Simulation summary

With r2SCAN, we obtain for Pb1 Se1 Te2 Zn2 (P3m1) a hole mass (harmonic mean over directions) of 0.392 m_e.
With r2SCAN, we obtain for Al2 Ca1 S4 (I422) (under uniaxial strain of +1.6% in the [100] direction, other dimensions fixed) a hole mass (harmonic mean over directions) of 1.186 m_e, an energy relative to the unstrained cell of 0.791 meV/atom and a uniaxial stress, positive in tension of 0.855 GPa.